Simulation summary

When magnesium-site phosphorus in cubic magnesium zinc selenide (MgZn7Se8) (F-43m) (atomically ordered alloy) is calculated with DD-RSH-CAM, the distance from the P atom to its nearest neighbour, Se (charge 0) is 2.46 Å, the displacement of the P atom from the lattice site (charge 0) is 0.92 Å, the distance from the P atom to its nearest neighbour, Zn (charge -1) is 2.43 Å and the displacement of the P atom from the lattice site (charge -1) is 0.85 Å.